DFT results

Compound & Symmetry & System & Theory & Calculated lowest direct band-gap energy E_dir [eV] & measured \\
\hline
AgKBrI & R3m & under 1.5 GPa pressure & HSE06@PBE & 3.405 & - \\
SnSi2O6 & C222 & - & HSE06@PBE & 5.208 & - \\
SiC & P3m1 & - & TASK & 3.669 & SiC (3C, F-43m): smallest direct gap = 6.0 eV (298 K) \\
AlGaIn4P6 & Pm & uniaxial [100] strain of -3% & HSE06@PBE & 1.499 & - \\